In the lab, MgO (Fm-3m) at ambient pressure shows a Poisson's ratio of 0.18 (298 K) and a Debye temperature of 946 K (calorimetric, low-temperature limit). In the lab, MgO (periclase, Fm-3m) shows a transverse speed of sound of 6.05 km/s (298 K, isotropic aggregate (VRH)). In the lab, MgO (rock salt, Fm-3m) at ambient pressure shows a longitudinal speed of sound of 9.7 km/s (polycrystal). Within PBEsol, MgO (P = 9 GPa) is found to have a Poisson's ratio (Hill average) of 0.201, a longitudinal speed of sound in a polycrystal of 10.14 km/s, a transverse speed of sound in a polycrystal of 6.204 km/s and an elastic Debye temperature of 984.0 K.